DFT results

SrY2Pt9 [R-3m]; r²SCAN; yttrium 4d occupation number per atom 2.0; normalized first moment of the occupied Y 4d projected density of states about E$_{F}$ -3.38 eV; platinum 5d occupation number per atom 9.0; normalized first moment of the occupied Pt 5d projected density of states about E$_{F}$ -3.43 eV
Co7Rh [P-6m2]; r²SCAN; small-sphere absorption in water over the 400–700 nm range 9.4 μm²/μm³; small-sphere absorption in water over the 700–1350 nm range 3.4 μm²/μm³